DFT results

r²SCAN+rVV10 gives PCl$_3$ adsorbed on the clean, buckled-dimer Si(100)-p(2×2) surface (coverage 0.85 per nm², reacted: split into P (on Si) and 3 × Cl (on Si), 3 P-Cl bonds opened) (remark: this method missed its lab check; other products may be lower) a reactive adsorption energy from the gas (negative if exothermic) of -5.36 eV.